Calculated properties

Crystal  Theory  d_min(W-W) [Å]
the Σ77 (645)[11-2] symmetric tilt grain boundary in bcc W  r2SCAN  2.43